[mBEEF] cubic ordered FeSn0.5Ge0.5 (Fm-3m), on the lattice of Fe2AlGe: total magnetic moment per atom = 0.00 Bohr magnetons per atom
[vdW-DF-C09] monoclinic Au4Cr (C2/m): total magnetic moment per atom = 0.00 Bohr magnetons per atom
[DFT-LDA] TiPt2Se4Te2 (P-3m1), +1% uniaxial strain along [11-20]: total magnetic moment per atom = 0.00 Bohr magnetons per atom
[DFT (PBEsol)] tetragonal MoRb2H4Br2 (I4/mmm): total magnetic moment per atom = 0.22 Bohr magnetons per atom
[HSE06 hybrid DFT] L11 NiCu (remark: doubtful): total magnetic moment per atom = 0.53 Bohr magnetons per atom
[TM] LaBiRuAlO6 (R3): total magnetic moment per atom = 0.10 Bohr magnetons per atom
[DFT-LDA] tetragonal NiFe2Mn2 (I4mm): total magnetic moment per atom = 2.55 Bohr magnetons per atom
[rVV10] monoclinic AlMoOCl4 (C2/m) (remark: doubtful): total magnetic moment per atom = 0.01 Bohr magnetons per atom
[HSE06 hybrid DFT] rhombohedral FeYO3 (R-3c), on the lattice of LaFeO3: total magnetic moment per atom = 1.00 Bohr magnetons per atom
[LDA+SOC] cubic Cu2Rh (Fd-3m): total magnetic moment per atom = 0.16 Bohr magnetons per atom
[SCAN] cubic CuNiYMg (F-43m), on the lattice of MgScNiCu: total magnetic moment per atom = 0.00 Bohr magnetons per atom
[PBEsol+SOC] tetragonal Eu4Sb2O (I4/mmm): total magnetic moment per atom = 3.97 Bohr magnetons per atom
[r²SCAN+rVV10] CdI2-type VI2, -3% uniaxial strain along [1-100]: total magnetic moment per atom = 1.00 Bohr magnetons per atom
[DFT (PBEsol)] B19 AuTi, -3% biaxial strain in the (100) plane, other dimensions held: total magnetic moment per atom = 0.18 Bohr magnetons per atom
[r2SCAN meta-GGA] cubic SnFe2Ti (Fm-3m), on the lattice of TiRu2Sn (remark: doubtful): total magnetic moment per atom = 0.94 Bohr magnetons per atom
[DFT (PBEsol)] ZrWCoSi2 (I-4m2): total magnetic moment per atom = 0.24 Bohr magnetons per atom
[HSE06 hybrid DFT] rhombohedral VLa2CaO6 (R-3): total magnetic moment per atom = 0.10 Bohr magnetons per atom
[AM05] MnCN2 (R-3m): total magnetic moment per atom = 0.00 Bohr magnetons per atom
[r2SCAN meta-GGA] orthorhombic CoBa2O3 (Immm): total magnetic moment per atom = 0.24 Bohr magnetons per atom
[HISS] tetragonal NiCo2Y3 (P4/mmm): total magnetic moment per atom = 0.21 Bohr magnetons per atom
[DFT-LDA] rhombohedral Fe3TiZr2 (R-3m) (remark: doubtful: the result may owe much to the strain of another method's geometry): total magnetic moment per atom = 0.49 Bohr magnetons per atom
[HSE06 hybrid DFT] rhombohedral Al3FeTaZr (R3m): total magnetic moment per atom = 0.53 Bohr magnetons per atom
[r²SCAN+SOC] tetragonal CuFeN (P4/nmm), at 12 GPa: total magnetic moment per atom = 1.13 Bohr magnetons per atom
[HISS] cubic Ni3W (Pm-3m): total magnetic moment per atom = 0.53 Bohr magnetons per atom